Computed values

Calculations on a C atom (in C5H14OSbSeSi; bonded to 2 H, O and C) of the adsorbed product of the step O-Sb(OEt)2* + Se(SiMe3)2 → O-Sb(OEt)(Se(SiMe3))* + SiMe3(OEt) (earlier: Sb(OEt)3 binds at O-H and loses OEt as EtOH) on α-cristobalite SiO2(101) with 4.9 single silanols per nm² (coverage 0.61 per nm²) with r²SCAN+rVV10 (remark: the product may have lower forms) yield a bond length C-H of 1.10 Å, a bond length C-O of 1.44 Å, a bond length C-C of 1.51 Å and a height above the adsorbate-free surface's top heavy atom of 2.1 Å.